DFT results

KMgAs in P4/nmm, neutral K vacancy, 24-atom cell; DFT (PBE); average displacement of first-nearest-neighbor atoms away from the defect site: -0.013 Å; max. displacement of host atoms: 0.166 Å